Computed values

With r2SCAN+U, we obtain for monoclinic NaAg$_{2}$NiF$_{6}$ (sodium silver nickel fluoride) (P2$_{1}$/c) a volume per atom of 12.7 Å^3/atom. Calculations on rhombohedral Ca$_{2}$BiSbO$_{6}$ (R3) with DFT (r2SCAN) yield a calculated minimum direct band gap of 3.24 eV and a calculated energy gap including spin-orbit interaction of 2.69 eV.